With r²SCAN+rVV10, we obtain for the cubic Ac2AgIn (110) surface (Fm-3m, no. 225) a work function of 3.23 eV. With DFT (r2SCAN), we obtain for a (001)-oriented surface of orthorhombic NiP (nickel monophosphide) (Pbca, no. 61) (no spin) a work function of 5.19 eV. Calculations on the monoclinic Y2Zr3Rh2 (111) surface (C2/c, no. 15) with DFT (r2SCAN) yield a work function of 2.91 eV. Calculations on the orthorhombic WMoO2S2 (100) surface (Pmc21, no. 26) with r²SCAN+rVV10 yield a work function of 5.60 eV. Calculations on the (101) surface of Hf3ON (Fddd) with DFT (PBEsol) yield a work function of 3.38 eV. With DFT (r2SCAN), we obtain for the trigonal ZnSc8Ti9N18 (2-1-14) surface (P-31m, no. 162) a work function of 2.53 eV. Calculations on the AlB2-type calcium disilicide (11-20) surface (P6/mmm, no. 191) with DFT (r2SCAN) yield a work function of 3.70 eV. Calculations on the orthorhombic MgPtBe2 (021) surface (Cmcm, no. 63) with DFT (PBEsol) yield a work function of 3.85 eV.